Calculations on a Zn atom (bonded to 5 O at 2.04 to 2.12 Å) in a-Ga-Zn-O (cation ratio Ga:Zn = 1:5) (pristine structure from quench run 5) with r2SCAN with semicore states (remark: such values missed their lab check; a learned potential made the glass) yield a ⁶⁷Zn quadrupole coupling constant (C_Q) of 12.7 MHz.
With LAK on r2SCAN geometries, we obtain for a Zn atom (bonded to 4 O; 2.82 Å from the defect) at interstitial H (charge +1; as a hydroxyl; nearest metals Ga at 2.5 Å, Zn at 2.5 Å, Zn at 2.8 Å, Ga at 3.0 Å and Zn at 3.3 Å) in amorphous Ga-Zn oxide (Ga:Zn = 1:2) (remark: such values missed their lab check; a learned potential made the glass; includes a lasting rearrangement of the glass) a ⁶⁷Zn quadrupole coupling constant (C_Q) of -12.3 MHz.
Calculations on a Zn atom (bonded to 5 O; to 4 O without the defect; 2.49 Å from the defect) at interstitial H (charge -1; as a hydroxyl; nearest metals Zn at 2.4 Å, Zn at 2.5 Å, Zn at 2.5 Å, Zn at 2.5 Å and In at 3.1 Å) in a-In-Zn-O (cation ratio In:Zn = 1:2) with r²SCAN (remark: such values missed their lab check; a learned potential made the glass; it may ionize in a larger cell; metals trap two of the electrons, and in HSE06 such forms are almost never as stable as charge +1; includes a lasting rearrangement of the glass) yield a ⁶⁷Zn quadrupole coupling constant (C_Q) of -18.0 MHz and a quadrupolar asymmetry parameter ηQ of 0.15.
With LAK on r2SCAN geometries, we obtain for a Zn atom (bonded to 4 O; 2.99 Å from the defect) at interstitial H (charge +1; as a hydroxyl; nearest metals Zn at 2.4 Å, Ga at 2.4 Å, Zn at 2.4 Å, Ga at 2.6 Å and Zn at 3.0 Å) in amorphous Ga-Zn oxide (Ga:Zn = 1:1) (remark: such values missed their lab check; a learned potential made the glass) a ⁶⁷Zn quadrupole coupling constant (C_Q) of 5.6 MHz.
With LAK on r2SCAN geometries, we obtain for a Zn atom (neighbours O at 1.86, 1.87 and 1.97 Å; nearest metal Zn at 2.91 Å; 2.49 Å from the defect) at an O vacancy (charge +2; the missing O was bonded to 4 Zn; nearest metals Zn at 1.9 Å, Zn at 2.2 Å, Zn at 2.5 Å, Zn at 2.5 Å and Zn at 3.3 Å) in a-In-Zn-O (cation ratio In:Zn = 1:5) (remark: such values missed their lab check; a learned potential made the glass) a ⁶⁷Zn quadrupole coupling constant (C_Q) of 52.6 MHz and a quadrupolar asymmetry parameter ηQ of 0.48.